Simulation summary

trigonal Sn3Si(11-20) (P3m1), 6.6 Å layer with hydrogen surface passivation by DFT (PBE) => excess energy per unit surface area vs. the bulk and free H2 molecules 0.337 J/m²
tetragonal MnNi2(110) (I4/mmm), film 5.6 angstroms in thickness by DFT (PBE) (remark: doubtful) => DOS within ~0.2 eV of EF 1.041 states/eV per atom, DOS spin polarization near EF -30.94 %